crystal & symmetry & case & functional & remark & result \\
\hline
Ga$_{3}$In$_{3}$LuMg & P$\bar{4}$m2 & neutral Mg vacancy (V$_{Mg}$), 32-site supercell & PBEsol & - & average outward displacement of the defect's nearest neighbors -0.080 Å; largest atomic shift in the host crystal 0.219 Å \\
W2CuAl5 & Cmmm & Ni substituting for Cu, under +1.6% of biaxial strain in the (110) plane, 1 in 4 & PW91 & doubtful: it includes the strain energy of another functional's geometry & substitution energy 0.01 eV \\
diaspore (HAlO2) & Pnma & (010) surface, 5.7 Å film & PBE0@PBE & - & electron affinity χ 2.02 eV \\
AgAu$_{2}$ & Immm & (010)-oriented surface, film 6.1 angstroms in thickness & PBEsol & - & D(E) averaged from about 0.2 eV below to about 0.2 eV above E$_{F}$ 0.312 states/eV per atom \\
ordered Sc$_{0.5}$In$_{0.5}$N & Pmmn & (010)-oriented surface, film 4.6 angstroms in thickness & PBE & - & ionization energy 4.00 eV \\
cubic magnesium germanide & - & neutral Ge vacancy (V$_{Ge}$), 24-site supercell & vdW-DF-C09 & - & calculated highest occupied to lowest unoccupied eigenvalue gap 0.000 eV \\
Rb3Bi & - & (0001) film, about 12 Å thick, with K for the outermost Rb & WC & - & ionization energy 2.40 eV \\
ordered Si$_{0.5}$Ge$_{2.5}$N$_{4}$ & Pm & Sb on the Ge site (Sb$_{Ge}$) (site 3 of 5), sublattice concentration 1/10 & PBE & doubtful: it includes the strain energy of another functional's geometry & substitution energy 4.05 eV \\
As$_{2}$S$_{6}$Zr & P4$_{2}$/m & - & PBE & - & K$_{0}$ 14 GPa \\
Sn5GeSi4 & Cm & neutral Si vacancy (next to 3 Ge and 1 Sn), 30-atom cell & r2SCAN & - & D(E) averaged from about 0.4 eV below to about 0.4 eV above E$_{F}$ 0.216 states/eV per atom \\
In6AsP2Sb3 & P31m & - & PBE & - & crystal density 5.177 g/cm³; mean nearest-neighbour (NN) spacing 2.677 Å; unit cell dimension a 7.738 Å; unit-cell edge length c 7.368 Å; average nearest-neighbor distance around P (CN = 4) 2.644 Å; average nearest-neighbor distance around As (CN = 4) 2.738 Å \\
willemite-II silicon nitride & I$\bar{4}$3d & Al on the Si site (Al$_{Si}$), sublattice concentration 1/12 & PBE0 & - & calculated highest occupied to lowest unoccupied eigenvalue gap 0.000 eV; net spin magnetization integrated over the cell 1 μB; maximum site-projected spin moment 0.077 μB \\